When P63mc GaN containing 2.7×10²¹ cm⁻³ of Ti_Ga substitutional defects (6.25% of Ga sites) (periodic array of neutral dopants, at the undoped r2SCAN lattice, site symmetry m, no spin-orbit coupling) is calculated with LAK on r2SCAN geometries (remark: not checked against measurements; another form is close in energy, and other methods may prefer it; dopant states pin the Fermi level, so the carrier count is an estimate), the first moment of the lowest majority-spin Ti d conduction-band level above the VBM is 3.21 eV, the E_min(Ti d, majority spin, CB) − E_VBM is 3.10 eV, the majority-spin lowest Ti d band top in the conduction band, referenced to the valence band maximum is 3.43 eV, the filling fraction of the lowest majority-spin Ti d level resonant with the conduction band is 95 % and the titanium share of the lowest majority-spin Ti d band in the conduction band is 84 %. We ran DD-r2SCAN on the V_N-C_Si complex in beta-silicon nitride (on the N site with 3 Si neighbours at a mean 1.74 Å, net spin 1 μB at charge -2 and 0 μB at charge -3, in a metastable form at charge -3) (remark: the same atoms are lower as another defect; such barriers missed their lab check, and real ones can be far lower) and found that its height of the crossing point above the initial-state minimum in the configuration coordinate diagram, electron capture at q = -2 is 0.01 eV and its Eb (Marcus), electron capture, q = -2 is 0.02 eV. When a surface Al atom (bonded to 3 N and O, and to F of the adsorbate; 1.6 Å below the adsorbate-free surface's top heavy atom) beside intact adsorbed WF6 on OH/H-terminated AlN(10-10) (one OH on each top-layer Al, one H on each top-layer N) (coverage 1.08 per nm²) is calculated with r2SCAN on r2SCAN+rVV10 geometries (remark: the surface is metastable, as it has a lower form; partly dissociated, with a bond stretched by over 18%; at best metastable, as a reacted form is lower; a bond of the surface opens), the ground-state q_Bader(Al) is 2.46 e and the Bader atomic charge q(Al) in the core-hole final state, hole charge counted is 2.80 e. When hydrogen interstitial near the interface between orthorhombic HfO2(100) and amorphous Al2O3 (1.5 Å into the orthorhombic HfO2 from interface 1, bonded to 1 Hf + 1 O at charge +1, bonded to 2 Hf at charge -1) is calculated with r²SCAN (remark: one site in one model; the same calculation in HSE06 missed its lab check), the ε(+1/-1) − E_VBM (orthorhombic HfO2) is 3.18 eV. We ran GGA-PBEsol on the band of the bend of OH bonded to two Hf (one mode per cell) at the reacting site after the step O-MoF5* + H2O → O-MoF4(OH)* + HF (earlier: MoF6 binds at O-H and loses F as HF) on (-111) facet of monoclinic HfO2 hydroxylated to 2.3 terminal and 2.3 bridging OH sites per nm² (1.3 nm² cell) (remark: such values missed their lab check in r2SCAN+rVV10; other bonds also changed, which the equation doesn't show; the product may have lower forms) and found that its harmonic vibrational wavenumber ν̃ is 719 cm-1. We ran r²SCAN on an O vacancy with added H near the Al2O3/As-terminated In0.5Ga0.5As(001) interface (1.0 Å into the amorphous Al2O3 from interface 1, the upper As-terminated (001) face of In0.5Ga0.5As against Al2O3) (remark: one site in one model; includes a wider rearrangement of the stack; not checked against measurements) and found that its H binding energy at fixed charge state q = 0 (free-atom reference, positive = bound) is 0.95 eV, its H binding energy Eb (free-atom reference, EF at the In0.5Ga0.5As VBM, positive = bound) is 1.62 eV, its binding energy relative to an isolated H atom with the Fermi level at midgap of In0.5Ga0.5As (positive = bound) is 1.53 eV and its BE w.r.t. free H atom (positive = bound, EF at In0.5Ga0.5As CB edge) is 1.43 eV. We ran ωB97M-V/C-PCM//B3LYP-D4 on the aqueous cleavage of the Si-O bond of Si(C(CH3)3)(CH3)2-OSiH3 (a cluster model of a silylated oxide or low-k film) by OH⁻ (3 further explicit waters, etchant at 1 mol/L, associative path) (remark: this method missed its lab check) and found that its ΔGRC relative to isolated reactants (T = 25 °C) is 40.8 kJ mol⁻¹, its ΔG of TS1 for Si-O bond formation at 25 °C with respect to the separate reactants is 85.8 kJ mol⁻¹, its Gibbs free energy of the intermediate (adduct) relative to the separated reactants at 25 °C is 76.6 kJ mol⁻¹, its free energy of the second transition state (Si–O bond breaking) relative to the isolated reactants at 25 °C is 87.6 kJ mol⁻¹ and its Gibbs free energy of the product complex relative to the separated reactants at 25 °C is 4.9 kJ mol⁻¹. When the ligand transfer F* + AlCl(CH3)2 → CH3* + AlFCl(CH3), which hands CH3 to a top In atom (originally bonded to 3 O and 3 F) on fluorinated bixbyite In2O3(111), with 3.4 F per nm² (1.78 nm² cell) is calculated with r2SCAN+rVV10 (remark: this method missed its lab check on barriers; a higher saddle may lie on the way; the barrier may be largely the molecule's release from another site; the reagent may bind far more strongly at the surface's O), the Ea from the adsorbed state is 1.75 eV and the overall activation energy with desorption included, taken as the largest climb from any state to a later one is 3.07 eV. We ran GGA-PBEsol on the band of the bend of OH bonded to two Zr (the 2nd highest in wavenumber of 4 such; one mode per cell) at the reacting site before the step O-H* + SiMe3(NMe2) → O-SiMe3* + HNMe2 on hydroxylated (001) face of monoclinic-phase ZrO2 with bridge-bonded OH at an areal density of 7.5 nm⁻² (1.1 nm² cell) (remark: not checked against measurements) and found that its surface-normal component of the infrared intensity per cell is 25 km/mol. We ran r2SCAN ΔSCF on HSE06 geometries on an O atom (bonded to 1 Al at 1.76 Å and 2 In at 2.05 to 2.16 Å; 4.2 Å from the defect's centre; 2.0 Å into the amorphous InGaZnO4 from the interface) at an O vacancy with added 2 Cl (charge 0; 0.9 Å into the amorphous InGaZnO4 from the interface) in a stack of amorphous Al2O3 on amorphous InGaZnO4 (remark: atoms' shifts narrowly missed their lab check; one small model of the interface; includes a wider rearrangement of the stack) and found that its EB(O 1s, with defect) − EB(O 1s, same atom without defect) is 0.46 eV. We ran r2SCAN+rVV10 on SiMe4 adsorbed on hydroxylated β-Ga2O3(010), with 5.8 terminal OH and 5.8 bridging OH per nm² (coverage 0.73 per nm², intact) (remark: not checked against measurements) and found that its electronic adsorption energy ΔE_ads, exothermic negative is -0.52 eV. We ran r²SCAN on an O atom (bonded to 2 Ga and 1 Zn; 2.95 Å from the defect) at an O vacancy holding two H (charge 0; as two H on metals; the missing O was bonded to 3 Ga; nearest metals Ga at 1.8 Å, Ga at 2.1 Å, Ga at 2.2 Å, Ga at 3.1 Å and Zn at 3.4 Å) in a-GaZnO (Ga:Zn = 5:1) (remark: such values missed their lab check; a learned potential made the glass) and found that its nuclear quadrupole coupling constant C_Q of ¹⁷O is 6.13 MHz and its electric-field-gradient (EFG) asymmetry η is 0.44. We ran DD-PBE0 on F on O's site in amorphous In-Ga-Zn oxide (In:Ga:Zn = 1:3:6) (at an O site originally bonded to Ga at 1.84 Å, Zn at 1.99 Å, Zn at 2.01 Å, Zn at 2.07 Å) (remark: a learned potential made the glass; not checked against measurements; one site in one model) and found that its Fermi level, counted upwards from the conduction band minimum, at which the ion takes two electrons and parts into a neutral O vacancy and a distant ion (charge +1) is 0.05 eV. We ran rev-vdW-DF2 on the reaction (CH3)3CNH2* → (CH3)3CNH* + H* on Mo(110) precovered with 8.0 Cl per nm² (1.12 nm² cell) (remark: the layer rearranges into a higher form than its reference, and a lower one may exist) and found that its length of the breaking N-H bond in the transition state is 1.37 Å, its magnitude of the TS imaginary frequency with the slab atoms held fixed is 1290 cm-1, its net Bader charge of the adsorbate at the transition state is -0.29 e and its ZPE correction to the forward barrier is -0.19 eV. We ran r²SCAN on O at a vacancy trap on the C sublattice of dimolybdenum carbide (Pbcn, #60) (O next to 6 Mo) (remark: rough, from a coarse k-mesh) and found that its relaxation volume ΔV_rel is 0.7 Å3. When rock salt AlN with As on 2.08% of the anion sites (stress-free, Al48N47As cell) is calculated with HSE06 on r2SCAN+rVV10 geometries (remark: this method missed its lab check), the calculated energy gap (counting any defect levels) is 5.03 eV.